At the ωB97X-D3(BJ) level, gaseous GaCl2(NMe2) (name: dichloro(dimethylamido)gallium) shows a center-to-ligand Ga-Cl separation of 2.124 Å, a Ga-N internuclear distance of 1.792 Å, a Cl–Ga–Cl interatomic angle of 119 deg and an angle between the Ga–Cl and Ga–N bonds of 121 deg.
According to transition-state theory on optB88-vdW//r²SCAN+rVV10, HfCl4 adsorbed on a full inhibitor layer of (dimethylamino)trimethylsilane (bound by SiMe3(NMe2) → SiC5H14N* + ½ H2; 2.0 per nm²), less one molecule per cell, on bare (110) face of molybdenum (1.54 nm² surface unit cell, gas-phase pressure of 10 Pa) (remark: not checked against measurements; with estimated vibrations) has a log10 of the equilibrium fractional coverage of the molecular (non-dissociated) precursor state at 250 °C, ignoring its reactions of 0.0.
According to r2SCAN meta-GGA, Hᵢ diffusion in NbN (P-6m2) (H adjacent to 1 N at the highest saddle of the three-dimensional diffusion path, with host N shifted out of lattice positions) (remark: rough, from a coarse k-mesh) has an Ω_rel of 4.5 Å3.
At the B2GP-PLYP-D3(BJ)//ωB97X-D3(BJ) level, the gas-phase dissociative electron attachment e⁻ + BH2Ph → BH2 + Ph⁻ (remark: not checked against measurements) shows a thermodynamic threshold energy at 0 K of 4.06 eV.
At the ωB97X-D3(BJ) level, gaseous Ru(PhEt)(C4H6)⁺ (doublet, cation of: (butadiene)(ethylbenzene)ruthenium) shows a stockholder (Hirshfeld) charge on Ru of 0.42 e, a Hirshfeld charge on the ethylbenzene ligand of 0.45 e, a Hirshfeld charge on the butadiene ligand of 0.13 e, a net Hirshfeld spin population at the Ru site of 0.68, a Hirshfeld spin population on the ethylbenzene ligand of 0.11 and a Hirshfeld spin population on the butadiene ligand of 0.21.
According to r2SCAN meta-GGA, an added Ga atom in a-Si₃N₄ (q = +3, average of the lowest-energy sites of the cells) (remark: a learned potential made the glass; the guest binds to a flaw of the glass in some cells) has a Bader charge on the Ga atom of 1.73 e and a net spin moment of 0 Bohr magnetons.
At the r²SCAN ΔSCF on r²SCAN+rVV10 geometries level, an O atom (in CH3O; bonded to C, and to Si of the surface; accepting an H bond from O) of reacted Hf(OMe)4 (split into C3H9HfO3 (on O and Si) and CH3O (on Si)) on dehydrated amorphous SiO₂ with strained, exposed Si sites and 1.4 free OH/nm² (θ = 0.69 nm⁻²) (remark: not checked against measurements; one small patch, and a learned potential made the glass; the surface is metastable, as it has a lower form; other products may be lower) shows a binding-energy shift ΔE_b of the O 1s photoemission peak, with O attached to C and Hf in gaseous hafnium(IV) methoxide as the reference of 1.10 eV, an initial-state part of the O 1s shift (relative to O bonded to C and Hf in gaseous Hf(OMe)4) of 1.28 eV and a final-state (screening) part of the O 1s shift (relative to O bonded to C and Hf in gaseous Hf(OMe)4) of -0.18 eV.
At the transition-state theory on ωB97M-V//r²SCAN+rVV10 level, the reaction O-H* + HfCl4 → O-HfCl3* + HCl at a full inhibitor layer of ethanol (bound by EtOH + OH* → C2H5O* + H2O; 5.9 per nm²) on OH-terminated amorphous HfO₂ (6.7 OH nm⁻²) (1.19 nm² surface unit cell, gas-phase pressure of 10 Pa) (remark: not checked against measurements; one patch of a glass that a learned potential made; with estimated vibrations) shows a log k (base 10, k in s⁻¹) for the surface reaction from the adsorbed state at 250 °C of 0.8.
According to DFT (PBEsol), the band of the rock of NH2 bonded to Si (the 3rd highest in wavenumber of 3 such; one mode per cell) at the reacting site after the step N-H* + Hf(NMe2)4 → N-Hf(NMe2)3* + HNMe2 on (0001) face of beta-Si₃N₄ carrying 6.0 NH₂ sites and 6.0 NH sites per nm² (1.5 nm² surface cell) (remark: not checked against measurements; the product may have lower forms; less sure, as it couples to atoms that were held; rough, from few k-points) has a total in-plane IR intensity per cell (both components added) of 40 km/mol.
According to RPBE on rescaled rev-vdW-DF2 geometries, interstitial oxygen just below the Al/Sc-terminated (111) surface of Al₃Sc (O coverage 4.6 atoms/nm² (4 per cell), most weakly bound atom at its most stable site 2.15–4.3 Å below the surface, the rest staying adsorbed) (remark: the same calculation in rev-vdW-DF2 missed its lab check on pure metals) has an energy relative to the O adatom of 1.60 eV.
According to RPBE, 5-atom Cu cluster on the Ir(111) surface (no chemical reaction with the support) (remark: the same calculation in r2SCAN+rVV10 missed its lab check) has an energy of the heaped or upright form less the flat-lying form of 0.60 eV.
According to DFT (PBEsol), polar orthorhombic (Pca21) Hf0.5Zr0.5O2 with Sc on 6.25% of the cation sites and compensating vacancies on 1.56% of the O sites ((111) film at -3% biaxial strain, one quasi-random Hf15Zr15Sc2O63 cell, uniform polarization reversal with the polar and spacer layers swapping roles) (remark: the same calculation in r2SCAN+rVV10 missed its lab check; real films switch at far lower fields) has an intrinsic E_c from the steepest slope of the path (forward) of 9.7 MV/cm and an ideal coercive field from the steepest point of the switching energy profile, backward of 7.3 MV/cm.
At the ωB97M-V/SMD//B3LYP-D4 with 12 explicit outer waters level, [CuF(H₂O)₃] in aqueous solution (tetrahedral coordination, spin singlet) shows a sum of IAO charges on the outer-shell water molecules of 0.06 e.
According to r2SCAN meta-GGA, an interstitial In solute atom in amorphous Si:H with c_H = 10 at.% (+1 charge state, average over supercells) (remark: not checked against measurements; a learned potential made the glass; a lower path may be missing; a saddle is unconfirmed; may be too low, as a lower state was found) has an energy barrier to migrate 10 Å from the most stable site of 2.67 eV.
At the scalar-relativistic r²SCAN level, an isolated neutral N–As atom pair (pair potential normalized to the Coulomb repulsion of the bare nuclei, lowest electronic state obtained) (remark: not checked against measurements) shows a Coulomb screening factor for atoms 0.125 Å apart of 0.410, a Coulomb screening factor for atoms 0.15 Å apart of 0.354, a Coulomb screening factor for atoms 0.2 Å apart of 0.269, a Coulomb screening factor for atoms 0.25 Å apart of 0.213, a Coulomb screening factor for atoms 0.3 Å apart of 0.174 and a Coulomb screening factor for atoms 0.35 Å apart of 0.139.
At the DFT (PBEsol) level, a 6-atom Ta cluster on TiN(111), with a full layer of O in the places of the next N (lowest form found, unreacted with the surface) (remark: the same calculation in r2SCAN+rVV10 missed its lab check; a much lower form may have been missed; a larger cell may hold a lower, longer shape; rests on an intact structure that is metastable against reacting with the surface; an idealized termination) shows an E_frag (4 + 2 atoms, fragments adsorbed) of 3.98 eV.
According to LAK on r²SCAN geometries, 3C-SiC:Bi (F-43m, 0.926% of Si sites, [Bi] = 4.5×10²⁰ cm⁻³) (periodic neutral impurities, r2SCAN lattice of the undoped host, spin-orbit coupling neglected) (remark: the same calculation in HSE06 missed its lab check) has a calculated band-gap change ΔE_g for jellium electron doping of the pure host to the same carrier concentration of -0.015 eV, an optical effective mass of the undoped host with the same number of electrons added in a jellium background of 0.336 m_0 and a bare free-carrier plasmon energy of the impurity-free host with the same number of added electrons in jellium of 1.36 eV.
At the HSE06 hybrid DFT level, ZrO₂ (polar orthorhombic, No. 29) doped with Al and W on 6.25% and 3.12% of the cation sites respectively (stress-free, one Zr₂₉Al₂WO₆₄ SQS, monodomain, 1 = long axis, 3 = polarization direction with fluorite as the nonpolar reference) (remark: not checked against measurements) shows a d33,f piezo coefficient of a clamped thin film (c-axis direction) of -5.74 pm/V.
According to ωB97X-D3(BJ), gaseous SnCl3(OAc)⁺ (doublet, rearranged, cation of: (acetato)trichlorotin) has a zero-point vibrational energy of 1.456 eV.
At the r²SCAN+rVV10 level, wurtzite GaN with Mg on 4.17% of the cation sites and Nb on 2.08% of the cation sites (stress-free, one quasi-random Ga45Mg2NbN48 cell) shows a (Z*_11 + Z*_22)/2 of N, mean, with axis 3 along c of -2.64 e and a mean Z*_33 of N (3 ∥ c) of -2.78 e.
At the PBEsol on r²SCAN+rVV10 geometries level, a Pca21 HfO₂(001) capacitor with LaO-terminated LaNiO₃(001) electrodes under short-circuit boundary conditions (8 cation planes thick, cubic perovskite LaNiO3 strained to fit the film, abrupt single-domain model, polarization counted from cubic fluorite) (remark: the same calculation in r2SCAN+rVV10 missed its lab check; the electrode is strained by up to 6.6%; an electrode reconstructed; includes any change in the interface's bonding) shows a switching-induced shift of the electron injection barrier (P away from minus toward the electrode) of 0.27 eV.
At the r²SCAN-D4//PBE0-D3(BJ) level, the gas-phase reaction InCl3 → InCl2 + Cl (remark: not checked against measurements) shows a bond dissociation enthalpy, ΔH_298 of 352.8 kJ/mol.
At the DD-PBE0 on HSE06 geometries level, the complex formed by a P vacancy and a Ga vacancy in zinc blende GaP (F-43m) (-1 charge state, S = 1/2, symmetry close to Cs) (remark: this charge is never the stable one) shows a sum of Ga atomic spin populations of 0.73 electrons and a sum of P atomic spin populations of 0.27 electrons.
At the PBE0-D3(BJ) level, the gas-phase reaction HfCl3(O2CH) → HfHCl3 + CO2 shows an imaginary frequency of the transition state (absolute value) of 262 1/cm, an internuclear distance of the partially broken C-H bond in the activated complex of 1.845 Å, an internuclear distance of the partially broken Hf-O bond in the activated complex of 3.799 Å and a forming Hf-H bond length in the transition state of 1.876 Å.
According to ωB97M-V//r²SCAN+rVV10, NF3 adsorbed on hydroxylated wurtzite ZnO(10-10), with 3.0 terminal OH, 3.0 bridging OH and 3.0 H2O per nm² (coverage 0.75 per nm², reacted: split into NO (with O from the surface, unbound), 2 × F (unbound) and F (on Zn), 3 F-N bonds opened) (remark: not checked against measurements; other products may be lower) has a reactive chemisorption energy, gas-phase reference (negative = exothermic) of -3.67 eV.
At the r²SCAN-D4//rev-vdW-DF2 level, the sublimation Ga2(C2H7N2)2H4(s) → Ga2(C2H7N2)2H4(g) (C2H7N2 has SMILES CN(C)[NH-]) (molecular crystal, space group Cc, 2 formula units per primitive cell) (remark: the same calculation in rev-vdW-DF2 missed its lab check on differences between like compounds) shows a static sublimation energy without vibrational contributions of 98.0 kJ/mol, a latent heat of sublimation at 298 K of 92.5 kJ/mol and a DFT-D4 dispersion term in the electronic sublimation energy of 53.8 kJ/mol.
According to r²SCAN+rVV10, a Fe-for-Ge substitution in α-GeTe (R3m) has a net atomic charge of Fe from Bader analysis, defect charge state 0 of 0.77 e and a net atomic charge of Fe from Bader analysis, defect charge state -1 of 0.55 e.
At the rev-vdW-DF2 level, the reaction Ru(cymene)(chd)* → Ru(chd)* + cymene* on Ru(0001) precovered with 10.1 H per nm² (1.59 nm² cell, chd: 1,3-cyclohexadiene, cymene: p-cymene) (remark: this method missed its lab check on clean surfaces' barriers; the search may have missed a lower arrangement of the layer; the path may rise further; only an estimate, as no saddle converged) shows an activation energy from the adsorbed reactant of 0.97 eV.
At the r²SCAN+rVV10 level, a freestanding rutile-type TiO₂ (P42/mnm) nanosheet with (110) faces and a thickness of 4 cation layers (1 adsorbed NH₃ per face in a 2×1 cell (38 Å²)) (remark: the same calculation in HSE06 missed its lab check; sensitive to the arrangement of H; the k-mesh can miss a band edge) shows an IE from the bulk valence band edge (two-face mean) of 5.59 eV.
At the transition-state theory on HSE06-D3(BJ)//r²SCAN+rVV10 level, the reaction OH* + aniline → NHPh* + H2O on hydroxylated monoclinic ZrO2(-111), with 4.5 bridging OH per nm² (1.33 nm² cell, gas at 10 Pa) (remark: r2SCAN+rVV10 missed its lab check on sticking probabilities; includes a rearrangement of the surface) shows a log10 of the net turnover frequency in s⁻¹ at 150 °C, neglecting competing reactions of -1.4, a log10 of the net turnover frequency in s⁻¹ at 250 °C, neglecting competing reactions of 2.0, a log10 of the net turnover frequency in s⁻¹ at 350 °C, neglecting competing reactions of 4.0 and a log10 of the net turnover frequency in s⁻¹ at 450 °C, neglecting competing reactions of 4.1.
At the HSE06 hybrid DFT level, a Zn-for-Hf substitution in HfSiO₄ (I4₁/amd) (lowest-energy structure taken separately for each charge) (remark: not checked against measurements) shows a lowest principal value of the defect elastic dipole, q = -2, Fermi energy at the valence-band maximum (expansion positive) of 2.3 eV, a P_2 (principal elastic dipole components ordered P_1 ≤ P_2 ≤ P_3, positive = expansive), q = -2, E_F = E_VBM of 2.3 eV and a largest eigenvalue of the defect force-dipole tensor at charge -2, with the Fermi level at the valence band edge (positive when the defect expands the lattice) of 9.9 eV.
According to ωB97M-V//ωB97X-D3(BJ), the gas-phase dissociative ionization e⁻ + IMe → C5H7N2⁺ (SMILES [CH2]n1[c-][n+](C)cc1) + H + 2 e⁻ (parent molecule: 1,3-dimethylimidazol-2-ylidene) has a thermodynamic threshold energy at 0 K of 10.76 eV.